Calculated properties

| Compound | System | Functional | Remark | Result |
|---|---|---|---|---|
| Ru(acac)3 adsorbed on Ru(0001) precovered with 3.1 C2H5 per nm² | 1.59 nm² cell, acac: acetylacetonate | optB88-vdW//rev-vdW-DF2 | the same calculation in rev-vdW-DF2 missed its lab check on clean surfaces | adsorption energy (negative values indicate binding) -2.88 eV; change in adsorption energy relative to the clean surface (positive = weaker binding) 0.20 eV |
| SF6 adsorbed on monolayer WS2 (freestanding) | 0.72 intact molecules per nm² | HSE06-D3//r²SCAN+rVV10 | not checked against measurements | E_ads (negative for stable adsorption) -0.28 eV |
| Al(CH3)3(ads) on NiAl(100) with Al termination | - | optB88-vdW//rev-vdW-DF2 | the same calculation in rev-vdW-DF2 missed its lab check; some starts fell apart, so it may be short-lived | adsorption energy (negative values indicate binding) -1.47 eV; E_form (ref. Al(s), CH4(g), H2(g)) 0.35 eV |
| SiF4 adsorbed on Si-terminated IrSi(011) (axes b < a < c) precovered with 5.1 Cl per nm² | lateral cell area: 1.57 nm² | RPBE//rev-vdW-DF2 | the same calculation in rev-vdW-DF2 missed its lab check on clean surfaces | adsorption energy (negative values indicate binding) 0.28 eV; change in adsorption energy relative to the clean surface (positive = weaker binding) 0.18 eV |
| pyridine adsorbed on GaAs(110), with one OH on each top Ga and one H on each top As | 0.74 intact molecules per nm² | HSE06-D3//r²SCAN+rVV10 | not checked against measurements; the surface is metastable, as it has a lower form | E_ads (negative for stable adsorption) -0.77 eV |
| Cl2 on the clean wurtzite ZnO(10-10) surface | 0.75 intact molecules per nm² | RPBE-D3//r²SCAN+rVV10 | not checked against measurements; at best metastable, as a reacted form is lower in r2SCAN+rVV10 | E_ads (negative for stable adsorption) -0.70 eV |
| atomic chlorine adsorbed on the Si-terminated (110) surface of Mo3Si with 8.9 preadsorbed carbon atoms per nm² | lateral cell area: 1.35 nm² | r²SCAN+rVV10//rev-vdW-DF2 | the same calculation in rev-vdW-DF2 missed its lab check on clean surfaces; the surface itself rearranges; may include a further rebuilding of the surface | adsorption energy (negative values indicate binding) -3.79 eV; change in adsorption energy relative to the clean surface (positive = weaker binding) -0.44 eV |
| Ta(NtBu)(NEt2)3 adsorbed on 4H-SiC(0001), with one H on each top Si atom | 0.64 intact molecules per nm² | HSE06-D3//r²SCAN+rVV10 | not checked against measurements | E_ads (negative for stable adsorption) -1.03 eV |
| SiMe3(NMe2) adsorbed on graphite(0001) | 0.77 intact molecules per nm² | r²SCAN+rVV10 | not checked against measurements | E_ads (negative for stable adsorption) -0.60 eV |
| AlH3(N(CH3)3) adsorbed on Mo(110) precovered with 8.0 Cl per nm² | 1.12 nm² cell | RPBE//rev-vdW-DF2 | the same calculation in rev-vdW-DF2 missed its lab check on clean surfaces; the layer rearranges into a higher form than its reference, and a lower one may exist; it may split as it lands | adsorption energy (negative values indicate binding) -0.32 eV |
| ZrCl4 on hydroxylated α-Al2O3(0001) (5.1 terminal OH, 5.1 bridging OH per nm²) | 0.73 intact molecules per nm² | RPBE-D3//r²SCAN+rVV10 | not checked against measurements; a bond of the surface opens | E_ads (negative for stable adsorption) -1.55 eV |
| SiMe3Cl adsorbed on hydroxylated MgO(111), with 13.1 bridging OH per nm² | 1.09 intact molecules per nm² | HSE06-D3//r²SCAN+rVV10 | not checked against measurements | E_ads (negative for stable adsorption) -0.63 eV |
| SiH2I2 on the bare (111) surface of bixbyite In2O3 | 0.56 intact molecules per nm² | HSE06-D3//r²SCAN+rVV10 | not checked against measurements; at best metastable, as a reacted form is lower in r2SCAN+rVV10 | E_ads (negative for stable adsorption) -1.42 eV |
| N2 adsorbed on the clean InP(110) surface | 0.68 intact molecules per nm² | ωB97M-V//r²SCAN+rVV10 | the same calculation in r2SCAN+rVV10 missed its lab check | E_ads (negative for stable adsorption) -0.23 eV |
| Al(CH3)Cl2 adsorbed on Al/Ru-terminated RuAl(110) | - | rev-vdW-DF2 | this method missed its lab check | adsorption energy (negative values indicate binding) -2.13 eV; reaction energy to form it from solid aluminum and gaseous CH4, HCl and H2 -3.67 eV |
| Si(OEt)4 adsorbed on fluorinated rutile SnO2(110), with 4.7 terminal F and 4.7 bridging F per nm² | 0.78 intact molecules per nm² | RPBE-D3//r²SCAN+rVV10 | not checked against measurements; the gap nearly closes, so it's sensitive to the cell and method; depends on the slab's thickness | E_ads (negative for stable adsorption) -0.86 eV |
| SiHCl3 adsorbed on bare TiN(111), ending in Ti | coverage 1.08 per nm², intact | rev-vdW-DF2 | the same calculation in r2SCAN+rVV10 missed its lab check; at best metastable, as a reacted form is lower in r2SCAN+rVV10 | E_ads (negative for stable adsorption) -0.77 eV |
| Hdmap adsorbed on Al-terminated Ni2Al3(10-11) | Hdmap: 1-dimethylamino-2-propanol | rev-vdW-DF2 | this method missed its lab check | adsorption energy (negative values indicate binding) -1.35 eV; E_form using CH4, H2O, NH3 and H2 gases as references 3.17 eV |
| C2H2/CoAl(110) adsorption system (Al/Co-terminated, 4.4 AlCl/nm² preadsorbed) | lateral cell area: 0.91 nm² | RPBE//rev-vdW-DF2 | the same calculation in rev-vdW-DF2 missed its lab check on clean surfaces | adsorption energy (negative values indicate binding) -2.21 eV; change in adsorption energy relative to the clean surface (positive = weaker binding) 0.10 eV |
| GaMe3 adsorbed on GaN(10-10), with one NH2 on each top Ga and one H on each top N | 1.01 intact molecules per nm² | r²SCAN+rVV10 | not checked against measurements | E_ads (negative for stable adsorption) -1.18 eV |
| Cu(hfac)(cod) adsorbed on Al-terminated θ-CuAl2(001) precovered with 1.6 CH3CH(CH2)CH3 per nm² | 1.83 nm² cell, cod: 1,5-cyclooctadiene, hfac: hexafluoroacetylacetonate | optB88-vdW//rev-vdW-DF2 | the same calculation in rev-vdW-DF2 missed its lab check on clean surfaces; the surface itself rearranges; an adsorbed state may be short-lived; it may split as it lands; the layer has a lower arrangement that the search missed | adsorption energy (negative values indicate binding) -3.89 eV |
| HCOOH on bare hex-La2O3(0001) | 0.83 intact molecules per nm² | ωB97M-V//r²SCAN+rVV10 | at best metastable, as a reacted form is lower in r2SCAN+rVV10; a bond of the surface opens | E_ads (negative for stable adsorption) -1.11 eV |
| Al(CH3)3 adsorbed on Pt(111) | - | rev-vdW-DF2 | this method missed its lab check; a bond is so stretched that an adsorbate may be little more than its pieces | adsorption energy (negative values indicate binding) -2.73 eV; E_form (ref. Al(s), CH4(g), H2(g)) -0.72 eV |
| Ti(OiPr)4 adsorbed on bare Cu2O(111) | 0.81 intact molecules per nm² | rev-vdW-DF2//r²SCAN+rVV10 | not checked against measurements | E_ads (negative for stable adsorption) -2.77 eV |